DFT results

- InGaSSe, two-dimensional crystal, two monolayers in the same orientation, selenium above indium: r2SCAN+D3(BJ) (remark: doubtful) VBM depth below vacuum 6.44 eV